Crystal & Case & Functional & Remark & Calculated doping-induced band gap change between the host-like band edges [eV] \\
\hline
Br-doped CdTe (F-43m, 4.5×10²⁰ cm⁻³, 3.12% of Te sites substituted) & regular array of uncharged dopant atoms, r2SCAN+rVV10-optimized cell of the undoped host, spin-orbit effects omitted & HSE06 on r2SCAN geometries & this method missed its lab check & -0.086 \\
cubic SrTiO3 (Pm-3m) with Ge on 6.25% of the Ti sites (1.0×10²¹ cm⁻³) & periodic array of neutral dopants, at the undoped r2SCAN lattice, no spin-orbit coupling & LAK on r2SCAN geometries & the same calculation in HSE06 missed its lab check & 0.027 \\
Fd-3m Ge_(1−x)Cd_x with x = 1.56% (6.8×10²⁰ substitutional Cd atoms per cm³) & periodic charge-neutral doping, pristine r2SCAN lattice constants, SOC not included, using the L-valley conduction band edge & TASK on r2SCAN geometries & the same calculation in HSE06 missed its lab check; the band edge that is followed isn't the host's outermost in this method & -0.221 \\
BP (F-43m) with Be on 6.25% of the B sites (2.7×10²¹ cm⁻³) & periodic array of neutral dopants, at the undoped r2SCAN lattice, no spin-orbit coupling & LAK on r2SCAN geometries & the same calculation in HSE06 missed its lab check & -0.102 \\